DFT results

DFT-r2SCAN gives Ag substituting for Ru in RuZnSn4 (space group I4/mcm) (1 in 4) a cell parameter a of 6.821 angstrom, a cell parameter along the c axis of 11.21 angstrom, a mean dopant–neighbour distance over the 10 closest atoms of 2.948 angstrom and a change in average atomic volume of 3.800 %.